Calculations on trigonal LaErO3 (space group P3m1) with hybrid DFT (HSE06) yield a net magnetization of 0.60 μ_B/atom.